Computed values

According to TM, Sr2LiAgIn4Pb2 (Amm2) (remark: doubtful: it includes the strain energy of another functional's geometry) has a heat of formation of -0.31 eV/atom. At the DFT-LDA level, zinc fluorotitanate (ZnTiF6) (P-31c) (remark: doubtful: it includes the strain energy of another functional's geometry) shows a heat of formation of -3.18 eV/atom. At the TPSS level, Mo2CrSi6 (C222) (remark: doubtful: it includes the strain energy of another functional's geometry) shows a heat of formation of -0.48 eV/atom. According to r2SCAN meta-GGA, Sr2Co2CP2 (C2/m) has a heat of formation of -0.64 eV/atom. According to WC, TaCu3 (Pmmn) (remark: doubtful: it includes the strain energy of another functional's geometry) has a heat of formation of 0.08 eV/atom. According to DFT-LDA, Sr2SiPtO6 (I4/m) (remark: doubtful: it includes the strain energy of another functional's geometry) has a heat of formation of -2.47 eV/atom. According to r2SCAN+SOC, Pd2Cu13 (P-1) (remark: doubtful: it includes the strain energy of another functional's geometry) has a heat of formation of -0.04 eV/atom. According to DFT (PBEsol), Sc2Fe7 (C2/m) has a heat of formation of -0.15 eV/atom.